When GaTe (C2/m) is measured, the ionisation energy is 4.95 eV. According to HSE06@PBE, a freestanding sheet of β-gallium telluride (3L) has an ionization energy of 4.98 eV. At the PET-OMat-S (machine-learned potential) level, the point defect Cd_Ga in Sc₂InGaO₆ (R3) (sublattice concentration 1/4) shows a substitution energy of 2.89 eV. At the DFT (PBEsol) level, the (11-20) facet of PbSn (R-3m) (8.5-Å-thick slab) shows a DOS near EF (about ±0.2 eV) of 0.384 states/eV per atom. According to r²SCAN+rVV10, the point defect Sbᵢ⁰ in rhombohedral antimony telluride (Sb-rich limit, 35-atom supercell) (remark: doubtful: it includes the strain energy of another functional's geometry) has a ΔEf of 2.17 eV. According to DFT (PBEsol), N-phase sodium niobate has a mean high-frequency relative permittivity of 5.422, a static refractive index n(0) averaged over directions of 2.329 and a double refraction (ne − no) of -0.065. According to hybrid DFT (HSE06), a freestanding sheet of PbZnO₂ (P4mm) (4L) (remark: doubtful) has an electron affinity χ of 4.11 eV. At the DFT (PBEsol) level, the point defect Lu_Ru⁰ in LuRu₂Si₂ (I4/mmm) (calculated in a cell of 25 atoms) shows a DOS near EF (about ±0.4 eV) of 0.521 states/eV per atom. According to r²SCAN+D3(BJ), the point defect Te_S⁰ (site 5 of 5) in Mo₄Te₃S₅ (P1) (calculated in a cell of 24 atoms) has a mean outward relaxation of the nearest neighbours around the defect of 0.079 Å and a maximum displacement of a host atom from its unrelaxed position of 0.150 Å.